Simulation summary

gaseous GaH, name: gallium monohydride | ωB97X-D3(BJ) | Hirshfeld charge on Ga: 0.21 e | Hirshfeld charge on H: -0.21 e
gas-phase ion-pair formation e⁻ + TaF4(OSiMe3) → TaF3(OSiMe3)⁺ + F⁻ + e⁻ | ωB97M-V//ωB97X-D3(BJ) (remark: not checked against measurements) | thermochemical threshold at 0 K: 9.09 eV
Rh(111) (clean surface), Si atom (in Cl3Si; bonded to 3 Cl, and to Rh of the surface) of reacted SiCl4 (split into Cl3Si (on Rh) and Cl (on Rh)), coverage 1.01 per nm² | RPBE ΔSCF on r2SCAN+rVV10 geometries (remark: not checked against measurements; other products may be lower) | XPS chemical shift of Si 2p3/2 vs. Si bonded to 4 Cl in SiCl4(g) (adsorbate-free surface work function added): -3.58 eV
orthorhombic yttrium monosilicide (Cmcm, #63), interstitial Y (Y_i) | r2SCAN + defect scattering theory (remark: not checked against measurements) | orientationally averaged specific residual resistivity (dilute limit): 54.0 μΩ cm per at.% | Δρ_0,a/c in the dilute limit: 98.3 μΩ cm per at.% | b-axis residual resistivity per atomic percent in the dilute limit: 51.1 μΩ cm per at.% | dilute-limit defect resistivity per at.% for current along c: 12.5 μΩ cm per at.%
gas-phase dissociative ionization e⁻ + GaHMeCl → GaHCl⁺ + CH3 + 2 e⁻ | r2SCAN-D4//ωB97X-D3(BJ) (remark: not checked against measurements) | thermochemical threshold at 0 K: 10.62 eV
amorphous InGaO_x (In/Ga = 3/1), Ga atom (with a share of the trapped electrons; neighbours O at 1.86, 1.89 and 1.90 Å; nearest metal In at 2.59 Å; 2.46 Å from the defect) at interstitial H (charge -1; as a hydroxyl; nearest metals Ga at 2.5 Å, In at 2.6 Å, In at 2.9 Å, Ga at 3.0 Å and In at 3.1 Å) | DFT-r2SCAN (remark: not checked against measurements; a learned potential made the glass; metals trap two of the electrons, and in HSE06 such forms are almost never as stable as charge +1; without the cell's charged background, about 0.2 eV higher per unit of positive charge; with the core hole its sign may differ) | initial-state ΔBE(Ga 1s) vs. the Ga mean in the defect-free film: 0.23 eV | ΔE_B(Ga 1s, initial state) with respect to the same site in the defect-free cell: 0.28 eV
orthorhombic Zn4La (Cmcm, #63), r2SCAN structure, axes c < a < b | r2SCAN + Boltzmann transport with a constant relaxation time (remark: this method missed its lab check on Hall coefficients for a constant mean free path) | weak-field ordinary Hall coefficient at 295 K with the magnetic field along the a axis: 2.96 ×10⁻¹⁰ m³/C | weak-field ordinary Hall coefficient at 295 K with the magnetic field along the b axis: -3.11 ×10⁻¹⁰ m³/C | weak-field ordinary Hall constant at 295 K for a c-axis field (positive if hole-like): -2.12 ×10⁻¹⁰ m³/C | directionally averaged low-field Hall coefficient R_0 at T = 295 K: -0.755 ×10⁻¹⁰ m³/C
dissociative electron attachment to gas-phase SiClBr yielding Br⁻ and SiCl | r2SCAN-D4//ωB97X-D3(BJ) (remark: not checked against measurements) | thermochemical threshold at 0 K: 0.45 eV
electron-induced loss of a singly charged fluorine cation from gas-phase MoF4(NH2) leaving neutral MoF3(NH2) and 2 free electrons | r2SCAN-D4//ωB97X-D3(BJ) (remark: not checked against measurements) | thermochemical threshold at 0 K: 22.43 eV
Cl on O's site in amorphous InGaZnO4 of low density (4.75 g/cm³), at an O site originally bonded to Zn at 2.06 Å, In at 2.07 Å, In at 2.09 Å, Fermi level at the conduction band minimum, against ½Cl2 and ½O2 | DD-PBE0 (remark: a learned potential made the glass; not checked against measurements; one site in one model) | formation energy in charge state +1: 1.41 eV
the gas-phase reaction InCl3 → InCl2 + Cl | a collision-limit estimate on CCSD(T)//PBE0-D3(BJ) (remark: not checked against measurements) | upper limit of log10 k∞ (k∞ in s⁻¹) at 200 °C: -21.7 | upper limit of log10 k∞ (k∞ in s⁻¹) at 300 °C: -14.9 | upper limit of log10 k∞ (k∞ in s⁻¹) at 400 °C: -10.1
α-cristobalite SiO2(101) with 4.9 Si-CH3 per nm², N atom (in F2N; bonded to 2 F, and to C of the surface) of reacted NF3 (split into CH3F2N (with CH3 from the slab, with no bond to the surface) and F (on Si)), coverage 0.61 per nm² | PBEsol ΔSCF on r2SCAN+rVV10 geometries (remark: not checked against measurements; other products may be lower; less sure, as electrons probably drifted into a level that the hole pulls down) | ΔBE(N 1s) vs. gas-phase NF3 (reference N bonded to 3 F): -4.92 eV
amorphous multicomponent oxide with In, Ga and Zn cations in a mole ratio of 5:1:3, O atom (bonded to 3 In; 3.37 Å from the defect) at an O vacancy (charge 0; the missing O was bonded to 2 In and 2 Zn; nearest metals In at 1.4 Å, Zn at 1.8 Å, Zn at 2.6 Å, In at 2.6 Å and Zn at 3.1 Å) | LAK on r2SCAN geometries (remark: such values missed their lab check; a learned potential made the glass; the sign means little, as η is near 1) | ¹⁷O quadrupolar coupling constant C_Q: -3.77 MHz
hexagonal moly disulfide (P6_3/mmc, #194), 2H polytype, in tension along [2-1-10], other stresses relaxed | optB88-vdW (remark: the structure may change to another form before the highest stress) | true stress σ at a tensile strain of 25%: 16.2 GPa
cubic InRhLi2 (F-43m, #216), r2SCAN structure | DFT-HSE06 | ⟨v_F⟩: 9.68 ×10⁵ m/s
a-InGaZnO (In:Ga:Zn = 2:1:3) with one O atom replaced by F, at an O site originally bonded to Ga at 1.87 Å, Zn at 1.97 Å, Zn at 2.02 Å, Zn at 2.20 Å, Fermi level at the conduction band minimum, against ½F2 and ½O2 | HISS (remark: a learned potential made the glass; not checked against measurements; one site in one model) | formation energy in charge state +1: -0.99 eV
O-vacancy defect near the interface of an amorphous SiO2 film on amorphous InGaZnO4 (model #2), 3.0 Å into the amorphous SiO2 from interface 2, at a site bonded to 2 Si | DFT-r2SCAN (remark: one site in one model; one charge is only metastable; the same calculation in HSE06 missed its lab check) | E(+2/+1) − E_V, with E_V of amorphous InGaZnO4: 2.67 eV
reaction [CH3][N]1[SiH]2[N]([CH3])[C]12[CH3]* → cyclo[C(CH3)(NCH3)N(CH3)SiH]* on Ir(111) | optB88-vdW//rev-vdW-DF2 (remark: the same calculation in rev-vdW-DF2 missed its lab check; a pose with a barely broken bond is lower; it probably has a faster way to split; further bonds break past the saddle; the top lies below the separated reactants or products) | activation energy from the adsorbed reactant: 0.40 eV
monoclinic hafnium(IV) oxide (P2_1/c, #14), substitutional S impurity at the O site (S_O), on the O site with 3 Hf neighbours at a mean 2.08 Å, net spin 0 μB at charge 0 and 1 μB at charge -1 | DD-r2SCAN (remark: such values missed their lab check) | structural relaxation energy of the q = 0 state from the atomic positions of the q = -1 state: 0.99 eV | electron–phonon coupling strength (Huang–Rhys factor) in charge state 0, from the geometry of charge state -1: 26 | effective harmonic phonon energy of the q = 0 potential energy curve in the 0/-1 configuration coordinate diagram: 31 meV | effective harmonic phonon energy of the q = -1 potential energy curve in the 0/-1 configuration coordinate diagram: 27 meV
amorphous multicomponent oxide with In, Ga and Zn cations in a mole ratio of 3:1:1, O atom (bonded to 2 In and 1 Ga; 2.68 Å from the defect) at interstitial H (charge +1; as a hydroxyl; nearest metals In at 2.5 Å, Ga at 2.6 Å, In at 2.7 Å, In at 2.7 Å and In at 2.8 Å) | LAK on r2SCAN geometries (remark: such values missed their lab check; a learned potential made the glass) | ¹⁷O quadrupolar coupling constant C_Q: 5.18 MHz
tetragonal RhMg2 (I4/mmm, #139), r2SCAN structure | PBEsol + Boltzmann transport with a constant mean free path (remark: the same calculation in r2SCAN missed its lab check) | weak-field ordinary Hall coefficient at 295 K with the magnetic field along the a axis: 0.538 ×10⁻¹⁰ m³/C | weak-field ordinary Hall constant at 295 K for a c-axis field (positive if hole-like): 3.75 ×10⁻¹⁰ m³/C | directionally averaged low-field Hall coefficient R_0 at T = 295 K: 1.61 ×10⁻¹⁰ m³/C
aqueous ligand substitution [MoO3F(H2O)]⁻ + HF → [MoO2F2(OH)]⁻ + H2O | ωB97M-V/SMD//B3LYP-D4 with no outer waters (remark: not checked against measurements, and ωB97M-V/SMD's mean absolute error on binding constants is 8.1 log units) | log K at 25 °C: 5.8 | standard Gibbs free energy of reaction at 25 °C: -32.9 kJ/mol
SiH2Cl2 adsorbed on Co/Si-terminated CoSi(100) precovered with 8.5 Cl per nm², 1.17 nm² cell | rev-vdW-DF2 (remark: the surface itself rearranges; it may split as it lands) | Bader charge on the adsorbate (net): 0.01 e | work function change upon adsorption, ΔΦ: -0.24 eV | highest adsorbate normal-mode frequency (harmonic approximation): 2219 1/cm
AlN (wurtzite), Sc content 8.33% of cation sites, (0001) film at -3% biaxial strain, one quasi-random Al44Sc4N48 cell | DFT (LDA) (remark: the same calculation in HSE06 missed its lab check) | theoretical energy gap (counting any defect levels): 4.33 eV
amorphous In-Ga-Zn oxide (In:Ga:Zn = 1:3:2), Zn atom (bonded to 5 O at 1.88 to 2.29 Å), defect-free, quenched sample 2 | HSE06 on r2SCAN geometries (remark: such values missed their lab check; a learned potential made the glass) | ⁶⁷Zn quadrupolar coupling constant C_Q: -27.3 MHz
the aqueous cleavage of the Si-N bond of Si(NH2)2F-NHSiH3 (a cluster model of silicon nitride) by H3PO4, 4 further explicit waters, etchant at 1 mol/L, associative path | r2SCAN-D4/SMD//B3LYP-D4 (remark: this method missed its lab check; the change with temperature is unreliable; probably overstates the barrier, as another protonated group would leave first; ωB97M-V's Si-N barriers are far below those from measured etch rates) | log10 of the per-bond transition state theory rate in s⁻¹ at 80 °C in 1 M etchant: 8.0 | log10 of the per-bond transition state theory rate in s⁻¹ at 160 °C in 1 M etchant: 9.1
amorphous GaZnO_x (Ga/Zn = 1/2), O atom (bonded to 1 Ga and 3 Zn; 2.76 Å from the defect) at an O vacancy holding one H (charge -1; as H on metal; the missing O was bonded to 2 Ga and 1 Zn; nearest metals Zn at 1.6 Å, Ga at 1.8 Å, Zn at 3.0 Å, Ga at 3.2 Å and Zn at 3.3 Å) | DFT-r2SCAN (remark: such values missed their lab check; a learned potential made the glass; metals trap two of the electrons, and in HSE06 such forms are almost never as stable as charge +1) | ¹⁷O quadrupolar coupling constant C_Q: -2.92 MHz | electric-field-gradient (EFG) asymmetry η: 0.86
bare Mo(110) slab, reaction MoCl5 → MoCl4* + Cl* at a full inhibitor layer of diethyl disulfide (bound by Et2S2 → 2 C2H5S*; 2.6 per nm²), less one molecule per cell,, 1.54 nm² cell, gas at 10 Pa | transition-state theory on r2SCAN+rVV10 (remark: not checked against measurements; an unconfirmed saddle; the inhibitors move aside, over an unknown barrier; the product can fall back, so it assumes a further step that takes 1 s; with estimated vibrations) | log10 of the net turnover frequency in s⁻¹ at 250 °C, neglecting competing reactions: 1.4 | log10 of the net turnover frequency in s⁻¹ at 400 °C, neglecting competing reactions: 1.1 | log10 of the net turnover frequency in s⁻¹ at 550 °C, neglecting competing reactions: 0.9
hydrogenated amorphous silicon carbonitride (SiCN:H) with 39% H (modelled as Si36N22C28H54), reaction Si-C + CH3OH → Si-OCH3 + H-C of one molecule with one Si-C bond, at one 1.96 Å bond picked for a low transition state, with the attacked Si bonded to 1 N and 3 C, and the leaving C to 1 H and 3 Si at angles of 102°, 111° and 121° to the bond, in the product | r2SCAN+rVV10 (remark: the glass is a bond-switching model) | Si(attacked)–C(leaving) distance: 3.60 Å | d(Si–O) between the attacked atom and the O from the molecule: 1.64 Å | distance between the O of the molecule and the transferred H: 1.90 Å | distance between the leaving-group carbon and the transferring hydrogen: 1.09 Å
cubic boron nitride (F-43m, #216), Na interstitial (Na_i), charge +1, no free-carrier scattering | HSE06 (partly with r2SCAN force constants) + T-matrix and Boltzmann transport (remark: the same calculation in r2SCAN missed its lab check on dopants that give free carriers; the defect's scattering is probably a little low) | lattice thermal conductivity (LTC) with 1 × 10^17 defects/cm^3 at room temperature: 902 W/m·K | κ_lat(300 K) at a defect concentration of 1×10¹⁸ cm⁻³: 873 W/m·K | phononic thermal conductivity at room temperature with 1 × 10¹⁹ defects per cubic centimetre: 694 W/m·K | k_ph (300 K, defect conc. 1e20 cm⁻³): 344 W/m·K | κ_L at room temperature with 1 × 10²¹ defects/cm³: 132 W/m·K
hexagonal pentatitanium trisilicide (P6_3/mcm, #193), interstitial W (W_i) diffusion | DFT-r2SCAN | μ(W) in the lowest-energy state: 0.0 Bohr magnetons | relaxation volume Ω_rel of the lowest-energy state: 17.8 Å^3 | closest W-Ti contact in the lowest-energy structure: 2.64 Å | closest W-Si contact in the lowest-energy structure: 2.83 Å
one Au atom on defect-free freestanding single-layer InSe | r2SCAN+rVV10 (remark: not checked against measurements; may not be converged; a trap on the path costs more to leave) | ΔE‡ for passage through the sheet, relative to the landing site: 0.36 eV